Computed values

formula, symmetry, functional, result
LiPd2Sn2 intermetallic, P-3m1, r²SCAN, unscreened free-electron (Drude) plasma energy 5.67 eV; unscreened plasma energy (minimum over polarisation directions) 5.34 eV; energy of the lowest plasmon mode 13.06 eV; solar absorptivity of the opaque material 43 %; T_lum (film thickness 10 nm) 21 %; spectral extent of optical hyperbolicity 0.00 eV
MgAu5, P-62m, r²SCAN, unscreened free-electron (Drude) plasma energy 7.60 eV; unscreened plasma energy (minimum over polarisation directions) 7.30 eV; −ε′/ε″ (633 nm) 2.5; solar absorptivity of the opaque material 21 %; T_lum (film thickness 10 nm) 46 %; spectral extent of optical hyperbolicity 0.00 eV